First-principles data

compound & space group & case & functional & result \\
\hline
CeCu2Zn3 & P6/mmm & - & r2SCAN meta-GGA & ρλ along the worst axis 13.8 ×10⁻¹⁶ Ω m² \\
K$_{2}$NiO$_{6}$Te & No. 146 & - & r2SCAN+U & electron band mass 3.80 m₀ \\
AgCZr$_{2}$ & No. 63 & - & r2SCAN meta-GGA & mean Bader charge on zirconium atoms 1.60 e; mean Bader charge on silver atoms -1.00 e; mean Bader charge on carbon atoms -2.20 e \\
Ba$_{2}$Fe$_{8}$Ni$_{3}$O$_{22}$Sb$_{2}$ & No. 12 & - & r2SCAN+U & absolute local spin moment on Ni including SOC 1.61 μB; total spin magnetization with SOC 17.99 μB per formula unit \\
IrLa$_{2}$ & No. 62 & - & r2SCAN meta-GGA & ρλ along the worst axis 27.8 ×10⁻¹⁶ Ω m² \\
BaGa$_{4}$O$_{12}$Sb$_{2}$ & No. 87 & - & HSE06 hybrid DFT & calculated smallest valence-to-conduction band separation at the same k-point 4.52 eV; calculated band gap including spin-orbit coupling 4.52 eV; calculated min. direct gap (incl. SOC) 4.52 eV \\
AuNiSi$_{2}$ & No. 164 & - & r2SCAN meta-GGA & nickel electric field gradient (V$_{zz}$) 0.86 ×10²¹ V/m²; EFG asymmetry (Ni) 0.00; magnitude of e²qQ/h at the Ni site 3.37 MHz; highest ν$_{NQR}$(Ni) 1.69 MHz; silicon electric field gradient (V$_{zz}$) 2.76 ×10²¹ V/m²; EFG asymmetry (Si) 0.00 \\
Ag$_{4}$Au$_{4}$Pd$_{3}$ & No. 38 & - & r2SCAN meta-GGA & heat of formation -0.04 eV/atom \\
CCrNa$_{3}$O$_{7}$P & No. 11 & - & r2SCAN+U shifted to the HSE06 gap & RI (long-wavelength limit) 1.59; ε$_{inf}$ 2.52; real refractive index (589 nm) 1.60; long-wavelength birefringence 0.071; optical birefringence at 589 nm 0.075; Abbe coefficient 58 \\
Hg$_{5}$O$_{10}$Re$_{2}$ & No. 14 & - & r2SCAN + SOC & spin splitting ΔE$_{VB}$ 0.00 meV; coefficient α of the SOC-induced valence-band spin splitting 0.00 eV Å; conduction-band spin splitting 0.00 meV; conduction band spin splitting parameter α$_{c}$ 0.00 eV Å \\
AgF$_{6}$Ir & No. 148 & - & r2SCAN meta-GGA & heat of formation -1.61 eV/atom \\
CF4 & C2/c & - & r2SCAN+rVV10 & average Bader volume per C atom 1.7 Å³; average Bader volume per F atom 14.5 Å³ \\
Co$_{2}$CrMo & No. 123 & - & r2SCAN meta-GGA & density of states at the Fermi level 0.64 per eV per atom \\
Fe$_{9}$Ga$_{7}$O$_{24}$ & No. 1 & - & r2SCAN+U & modulus of rigidity 75.0 GPa; elastic modulus 199 GPa; Poisson's ratio 0.33; mass density 5.43 g/cm3; K 191 GPa; universal elastic anisotropy index 0.13 \\
PdPt$_{9}$Rh$_{2}$ & No. 123 & - & r2SCAN meta-GGA & net magnetic moment μ 0.53 μB/atom \\
HfTi5Zn4 & P4/mmm & - & r2SCAN meta-GGA & average Bader volume per Hf atom 22.6 Å³; average Bader volume per Ti atom 12.9 Å³; average Bader volume per Zn atom 18.7 Å³ \\
CdHP & No. 40 & - & r2SCAN meta-GGA & r²SCAN energy gap without spin-orbit interaction 0.36 eV \\
Al$_{6}$PdSi$_{4}$Y$_{2}$ & No. 166 & - & r2SCAN meta-GGA & Y 4d orbital occupancy per atom 2.1; centre of gravity of the occupied Y 4d states with respect to the Fermi energy -2.98 eV; Pd 4d orbital occupancy per atom 9.3; centre of gravity of the occupied Pd 4d states with respect to the Fermi energy -4.77 eV; Al 3p orbital occupancy per atom 2.0; centre of gravity of the occupied Al 3p states with respect to the Fermi energy -4.41 eV \\
Cu$_{2}$Pt$_{8}$Sn & No. 12 & - & r2SCAN meta-GGA & heat of formation -0.18 eV/atom \\
AtH$_{2}$La & No. 59 & - & r2SCAN meta-GGA & average Bader volume per La atom 21.5 Å³; average Bader volume per H atom 8.6 Å³; average Bader volume per At atom 41.2 Å³ \\
FeGeNiRu & No. 216 & 99Ru Mössbauer resonance & r2SCAN meta-GGA & isomeric shift of ruthenium referred to Ru metal -0.34 mm/s; Mössbauer quadrupole coupling of ruthenium 0.00 mm/s \\
CaO$_{8}$Si$_{3}$Zn & No. 2 & - & r2SCAN meta-GGA & calcium electric field gradient (V$_{zz}$) 4.10 ×10²¹ V/m²; EFG asymmetry (Ca) 0.81; magnitude of e²qQ/h at the Ca site 4.04 MHz; highest ν$_{NQR}$(Ca) 0.805 MHz; zinc electric field gradient (V$_{zz}$) 5.42 ×10²¹ V/m²; EFG asymmetry (Zn) 0.86 \\
AgGa$_{2}$Pt$_{2}$ & No. 127 & - & r2SCAN meta-GGA & ε$_{2}$^inter(3 eV) 13; ε$_{2}$^inter(5 eV) 6.9 \\
AgCaCu$_{4}$ & No. 216 & - & r2SCAN meta-GGA & density of states at the Fermi level 0.45 per eV per atom \\